{"compound": "freestanding Hf₀.₅Zr₀.₅O₂ membrane with (111) faces and 5 cation layers, derived from the polar oIII polymorph (Pca2_1)", "system": "polar c axis, layer-by-layer Hf/Zr ordering, coverage of 4 H₂O on each face with 1 H⁺ relocated from the positive to the negative face, both per 45 Å²", "method": "one-shot HSE06 on r²SCAN+rVV10 orbitals and geometries", "remark": "not checked against measurements; some molecules are loosely bound and turn easily; sensitive to the arrangement of H", "change in ionisation energy from the bare film (from the bulk band edge, mean of both faces) [eV]": -1.56}
{"compound": "freestanding HfO₂ membrane with (011) faces and 8 cation layers, derived from the polar oIII polymorph (Pca2_1)", "system": "P ∥ c, 1 O²⁻ per 37 Å² moved from the −P face to the +P face", "method": "one-shot HSE06 on r²SCAN+rVV10 orbitals and geometries", "remark": "not checked against measurements; the bare film is only metastable; it may have no barrier to the lower form; only metastable", "change in ionisation energy from the bare film (from the bulk band edge, mean of both faces) [eV]": 0.17}
{"compound": "antipolar Pbca ZrO₂ (100) slab in vacuum (6 cation layers)", "system": "Miller indices referred to a 10.1 × 5.3 × 5.1 Å cell, 4 H₂O adsorbed per 27 Å² surface cell on each side", "method": "HSE06 on r²SCAN+rVV10 geometries", "remark": "not checked against measurements; the bare film is only metastable; some molecules are loosely bound and turn easily; sensitive to the arrangement of H", "change in ionisation energy from the bare film (from the bulk band edge, mean of both faces) [eV]": 0.25}